Relaxed structures from a DFT study of the aqueous cleavage of the Si-O bond of Si(OH)2F-OSiH3 (a cluster model of SiO2) by H3PO4; 6 further explicit waters

They can include metastable forms and fragments. Learned potentials proposed many of the starting structures.

The reactants' complex (1 F, 20 H, 13 O, 1 P and 2 Si atoms, singlet), relaxed in B3LYP-D4 in a continuum of water:
37
pbc="F F F"
O 1.131 1.905 -0.6
Si 2.068 1.045 0.407
O 1.665 -0.513 0.54
F 3.577 1.022 -0.155
O 2.114 1.808 1.821
Si 1.71 2.992 2.894
O -2.026 -3.167 -0.285
P -1.576 -1.663 -0.508
O -0.585 -1.69 -1.771
O -2.792 -0.878 -0.913
O -0.812 -1.169 0.702
O -1.421 2.752 0.268
O -2.398 1.495 -1.691
O 0.121 -4.635 0.164
O -0.066 0.837 -2.739
O -1.522 0.929 2.255
O 1.752 -2.732 -1.056
H 0.78 1.505 -1.442
H 0.685 -0.761 0.632
H 0.767 3.942 2.261
H 1.081 2.364 4.078
H 2.946 3.699 3.297
H -1.252 -3.774 -0.057
H 0.304 -2.12 -1.588
H 0.341 -4.728 1.104
H -0.477 2.651 0.02
H -2.059 2.041 -0.861
H -2.617 0.536 -1.351
H -1.574 1.362 -2.248
H -2.389 0.769 2.655
H 0.815 -4.042 -0.207
H 0.253 0.914 -3.652
H -0.172 -0.125 -2.548
H -1.522 2.141 1.048
H -1.328 0.12 1.716
H 2.47 -2.873 -1.691
H 2.008 -1.96 -0.501

The products' complex (1 F, 20 H, 13 O, 1 P and 2 Si atoms, singlet), relaxed in B3LYP-D4 in a continuum of water:
37
pbc="F F F"
O -1.155 1.95 1.399
Si 0.221 1.97 0.559
O 1.483 1.313 1.322
F 0.608 3.505 0.314
O -2.734 -0.168 0.853
Si -3.549 -1.114 1.953
O -0.82 -0.997 -0.688
P -0.307 -0.009 -1.711
O -1.434 0.402 -2.729
O 0.03 1.361 -0.95
O 0.908 -0.427 -2.495
O -3.603 1.135 -1.466
O 0.933 -2.441 0.702
O 3.677 0.53 -0.211
O 2.676 -1.632 -1.045
O 2.939 1.497 -2.663
O 1.091 -0.755 2.849
H -1.807 1.214 1.263
H 1.346 0.532 1.953
H -4.294 -2.191 1.256
H -2.6 -1.723 2.917
H -4.488 -0.215 2.658
H 0.194 -1.986 0.21
H -2.294 0.708 -2.284
H -2.026 -0.589 0.27
H 2.979 0.864 0.397
H -3.44 0.756 -0.573
H 0.703 -3.381 0.749
H 3.151 -0.791 -0.634
H 3.517 1.02 -1.057
H -3.633 2.095 -1.334
H 1.999 -1.223 -1.693
H 2.1 -2.043 -0.315
H 2.169 0.884 -2.697
H 2.551 2.386 -2.675
H 1.062 -1.478 2.177
H 1.848 -0.96 3.42

An intermediate (1 F, 20 H, 13 O, 1 P and 2 Si atoms, singlet), relaxed in B3LYP-D4 in a continuum of water:
37
pbc="F F F"
O 1.568 0.129 -1.533
Si 1.35 -1.266 -0.584
O 0.114 -2.353 -0.878
F 2.395 -2.137 -1.649
O 2.372 -1.476 0.698
Si 3.907 -2.019 0.927
O 1.386 1.084 2.157
P 0.022 0.77 1.444
O -0.57 2.005 0.804
O -0.851 0.225 2.62
O 0.193 -0.35 0.409
O -3.312 2.005 0.461
O -0.437 1.796 -1.737
O -2.699 0.686 -1.906
O -2.503 -1.743 -0.644
O -3.145 -0.466 1.716
O 3.037 1.865 0.265
H 2.13 -0.012 -2.312
H -1.553 -2.02 -0.716
H 4.258 -1.745 2.341
H 4.864 -1.308 0.044
H 4.005 -3.478 0.681
H 2.079 1.439 1.511
H 0.348 -3.066 -1.49
H -1.787 -0.088 2.31
H -2.358 2.164 0.657
H -3.78 2.825 0.677
H -0.477 2.003 -0.73
H 0.327 1.137 -1.8
H -3.105 1.205 -1.173
H -1.336 1.285 -1.904
H -3.026 -2.494 -0.963
H -2.641 -0.232 -1.537
H -2.943 -1.011 0.916
H -3.417 0.403 1.343
H 2.616 1.423 -0.502
H 2.97 2.815 0.079

An intermediate (1 F, 20 H, 13 O, 1 P and 2 Si atoms, singlet), relaxed in B3LYP-D4 in a continuum of water:
37
pbc="F F F"
O -1.642 1.951 1.228
Si -0.159 1.428 0.677
O 1.013 0.856 1.681
F 0.498 2.966 0.645
O -1.016 -0.322 0.706
Si -2.149 -0.965 1.773
O -0.038 -1.243 -1.377
P 0.313 0.084 -2.043
O -0.681 0.404 -3.217
O 0.05 1.221 -0.966
O 1.713 0.205 -2.576
O 1.212 -1.714 2.408
O 1.98 -2.507 -0.123
O 3.603 1.09 0.915
O 3.52 -0.598 -1.004
O -3.167 0.106 -2.595
O -3.781 1.795 -0.57
H -1.662 2.884 1.493
H 1.012 -0.1 1.958
H -3.507 -0.525 1.394
H -2.038 -2.435 1.653
H -1.808 -0.507 3.134
H 2.122 -3.425 -0.401
H -1.668 0.282 -2.977
H -0.684 -0.878 -0.109
H 2.665 1.11 1.235
H 1.527 -2.112 1.562
H 1.198 -2.169 -0.637
H 3.055 -1.41 -0.614
H 3.797 1.992 0.613
H 1.957 -1.804 3.021
H 3.59 0.098 -0.244
H 2.825 -0.228 -1.686
H -3.393 0.707 -1.835
H -3.329 -0.793 -2.269
H -3.89 2.691 -0.923
H -3.038 1.863 0.071

An intermediate (1 F, 20 H, 13 O, 1 P and 2 Si atoms, singlet), relaxed in B3LYP-D4 in a continuum of water:
37
pbc="F F F"
O -1.63 1.92 1.232
Si -0.135 1.416 0.708
O 1.03 0.86 1.718
F 0.505 2.953 0.641
O -0.99 -0.359 0.756
Si -2.097 -0.991 1.864
O -0.064 -1.281 -1.403
P 0.267 0.055 -2.022
O -0.639 0.438 -3.222
O 0.08 1.176 -0.935
O 1.7 0.167 -2.586
O 1.24 -1.695 2.447
O 1.92 -2.598 -0.051
O 3.649 1.203 0.955
O 3.521 -0.597 -1.071
O -3.123 0.286 -2.777
O -3.764 1.694 -0.576
H -1.671 2.856 1.482
H 1.047 -0.098 1.996
H -3.465 -0.575 1.497
H -1.967 -2.461 1.782
H -1.73 -0.485 3.2
H 2.01 -3.536 -0.275
H -1.663 0.368 -3.041
H -0.692 -0.923 -0.042
H 2.715 1.175 1.272
H 1.515 -2.12 1.598
H 1.171 -2.253 -0.595
H 3.108 -1.388 -0.651
H 3.784 2.112 0.647
H 2.002 -1.795 3.038
H 3.615 0.072 -0.341
H 2.494 -0.142 -1.94
H -3.352 0.792 -1.95
H -3.38 -0.633 -2.6
H -3.987 2.605 -0.824
H -3.026 1.78 0.068
